Simulation summary

Formula; Space group; System; Method; Remark; net spin moment [Bohr magnetons per atom]; expt.
cubic MnFe; Pm-3m; -; r²SCAN; -; 3.2; -
(11-20)-oriented L11 CoPt surface; R-3m; 5.3 Å thick; GGA-PBEsol; -; 1.2; -
hexagonal RhCo; P-6m2; -; LDA (VWN); -; 1.1; -
(100)-oriented tetragonal TiNbO4 surface; I-4m2; 5.9 Å thick; GGA-PBEsol; -; 0.0; -
(110)-oriented tetragonal VAu4 surface; I4/m; 4.6 Å thick; GGA-PBE; -; 0.5; -
(10-11)-oriented trigonal PtNi2 surface; P-3m1; 8.5 Å thick; GGA-PBE; -; 0.6; -
(100)-oriented tetragonal LiMnAs surface; P4/nmm; 9.6 Å thick; GGA-PBEsol; not the ground state; 0.7; -
L12 Ni3Fe; Pm-3m; (111) surface, 4.1 Å film; GGA-PBE; -; 1.2; -
(100)-oriented monoclinic PtNi6 surface; C2/m; 14.9 Å thick; DFT-LDA; -; 0.6; -
Fe; Fm-3m; (001) surface, 13.6 Å film; GGA-PBEsol; doubtful; 1.2; -
monoclinic KCrAs2S7; C2; -; GGA-PBEsol; -; 0.3; -
epsilon-Fe3Ge; -; -; PW91; -; 1.5; saturation moment per atom 1.65 μB (hexagonal D0_19 (ε), 0 K)
(001)-oriented orthorhombic CoFe surface; Imma; 7.9 Å thick; GGA-PBEsol; -; 2.2; -
Nb2ZrTiO8; Pm; -; PBE+U; -; 0.1; -
tetragonal MnFeSe2; P-4m2; -; GGA-PBE; -; 0.9; -
tolbachite (CuCl2); -; 2D form, layer count 3; DFT-LDA; -; 0.1; -
orthorhombic Ru2CoCuAl2; Cmmm; -; GGA-PBE; -; 0.3; -
orthorhombic FeCoB; Fmmm; -; GGA-PBEsol; -; 0.9; -
VAlBi; P3112; -; DFT-LDA; -; 0.2; -
(110)-oriented L10 PdNi surface; -; 5.6 Å thick; GGA-PBEsol; -; 0.6; -
CoZn; P6/mmm; (10-10) surface, 7.1 Å film; GGA-PBE; -; 0.7; -
(001)-oriented β-MnB surface; -; 8.2 Å thick; DFT-LDA; -; 0.7; -
trigonal MgNi2O3; P-3m1; -; PW91; -; 0.7; -
(010)-oriented orthorhombic Na2MnCl4 surface; Pbam; 11.8 Å thick; BLYP; -; 0.7; -
β-Co; -; -; WC; -; 1.6; saturation moment per atom 1.74 μB (fcc, saturation magnetization)
cubic K4MgNi3F12; Im-3m; -; r²SCAN0; not the ground state; 0.3; -
monoclinic VMoCo3Ni; C2; -; WC; -; 0.3; -
monoclinic Ta2TiVSe8; C2/m; -; GGA-PBEsol; -; 0.2; -
(110)-oriented Heusler Ni2MnSn surface; Fm-3m; 4.2 Å thick; GGA-PBEsol; -; 1.1; -
Ti3Co3SiGe2; P-6; -; r²SCAN; -; 0.2; -
(100)-oriented tetragonal Sr2NiWO6 surface; -; 5.6 Å thick; GGA-PBE; not the ground state; 0.2; -
GdCo3Ni2; Cmmm; -; GGA-PBEsol; not the ground state; 2.0; -